Simulation summary

We ran DFT (r2SCAN) on Sr2CoMnSi2O10 in P-1 and found that its cell volume per atom is 11.6 Å³ per atom.
We ran DFT (r2SCAN) on Pd7Ni5 in C2/m, No. 12 and found that its K0 is 178 GPa.
We ran r2SCAN+rVV10 on GdPb15PS15 in I4mm, No. 107 (remark: the magnetic order is undecided) and found that its magnetic moment per atom is 0.22 μB per atom.
We ran DFT (r2SCAN) on Ta2Ir2Sr3KO12 in Pn-3, No. 201 and found that its volumetric mass density is 8.20 g/cm^3, its formation energy ΔEcp relative to the most competing phases is 10 meV atom⁻¹, its energy of cohesion is 6.06 eV/atom and its DOS at EF is 0.27 per eV per atom.
We ran r2SCAN+U on V3K2O8 in P4bm, No. 100 and found that its shear modulus of elasticity is 22 GPa and its elastic modulus is 56 GPa.
When Pt3Ca7 in P63mc, No. 186 is calculated with DFT (LDA), the magnetic moment per atom is 0.00 μB per atom.
When MoAs2S in P-1 is calculated with DFT (r2SCAN), the cell volume per atom is 20.4 Å³ per atom.
We ran DFT (r2SCAN) on Al7Y2NaC7 in P-3m1, No. 164 and found that its K0 is 130 GPa.
We ran r2SCAN+rVV10 on the (021) surface of CaPdSn2O6 in Cmmm and found that its surface energy σ is 1.22 J/m^2.
When TaZrN in P4/nmm, No. 129 (without spin polarization) is calculated with DFT (r2SCAN), the volumetric mass density is 10.96 g/cm^3, the energy of cohesion is 7.39 eV/atom and the DOS at EF is 0.47 per eV per atom.
When GaLa4N5 in Cmc21, No. 36 is calculated with r2SCAN+rVV10, the magnetic moment per atom is 0.00 μB per atom.
We ran DFT (r2SCAN) on Sn5In2Ru8Ta3BaCs in Pmm2, No. 25 and found that its cell volume per atom is 23.4 Å³ per atom.
We ran DFT (r2SCAN) on the point defect V_Fe^{0} in Al10Ni5Fe4 in I4/m, No. 87 and found that its net moment change per monovacancy (ΔM_vac) is 1.32 μB.
When AgLa4NaO8 in Pmna, No. 53 is calculated with hybrid DFT (HSE06), the calculated direct gap Eg^dir is 2.84 eV and the calculated energy gap including spin-orbit interaction is 2.68 eV.
When In11EuGe6Te35I in P1, No. 1 is calculated with r2SCAN+rVV10 (remark: the magnetic order is undecided), the magnetic moment per atom is 0.13 μB per atom.
We ran DFT (r2SCAN) on Zn3Pt in Pm-3m, No. 221 and found that its magnetic moment per atom is 0.00 μB per atom.
We ran r2SCAN+rVV10 on GaTaW11Se6S18 in P63/mcm and found that its magnetic moment per atom is 0.00 μB per atom.
When TaHfN3 in Ibca, No. 73 is calculated with hybrid DFT (HSE06), the calculated direct gap Eg^dir is 1.68 eV and the calculated energy gap including spin-orbit interaction is 1.67 eV.
We ran DFT (r2SCAN) on the (310) surface plane of Ir3Si4 in Pnma, No. 62 and found that its surface energy σ is 1.47 J/m^2.
When NiCs2SiTe4 in C2/c, No. 15 is calculated with r2SCAN+rVV10, the formation energy is -0.58 eV/atom.
When Bi2O2Se in I4/mmm is calculated with DFT (r2SCAN), the volumetric mass density is 9.43 g/cm^3, the formation energy ΔEcp relative to the most competing phases is -49 meV atom⁻¹ and the energy of cohesion is 3.60 eV/atom.
When Cr4KS8 in R-3m, No. 166 is calculated with DFT (r2SCAN), the cell volume per atom is 23.3 Å³ per atom.
When CoAsTe in P213, No. 198 is calculated with hybrid DFT (HSE06), the calculated energy band gap is 1.03 eV.
We ran the study of adsorption in HSE06 (starting from r2SCAN's structures) on the (114) surface plane of CoZn3Se4 in P-4m2, No. 115 and found that its ΔE_ads(CO) at the HSE06 level is -0.70 eV.
We ran hybrid DFT (HSE06) on BaNb2O4 in P212121 and found that its calculated direct gap Eg^dir is 1.53 eV.
We ran DFT (r2SCAN) on CaSc4O6 in Cmcm and found that its cell volume per atom is 11.6 Å³ per atom.
When the (0001) surface plane of GaGe2Si15Te2 in P-3m1, No. 164 is calculated with r2SCAN+D4, the surface energy σ is 0.12 J/m^2.
When Al3Be2Zn2Li3S10 in P21, No. 4 is calculated with DFT (r2SCAN), the formation energy is -1.31 eV/atom.
We ran r2SCAN+rVV10 on TiTlS4 in P21/c, No. 14 and found that its shear modulus of elasticity is 12 GPa and its elastic modulus is 30 GPa.
When the (102) surface plane of AcBa2SF5 in P4/nmm, No. 129 is calculated with DFT (r2SCAN), the surface energy σ is 0.51 J/m^2.
When the (011) surface of Cs6Pb5GaBr18 in P-1 is calculated with r2SCAN+rVV10, the surface energy σ is 0.20 J/m^2.
When the (10-12) surface plane of BiBaSbO6 in P312, No. 149 is calculated with DFT (r2SCAN), the surface energy σ is 0.81 J/m^2.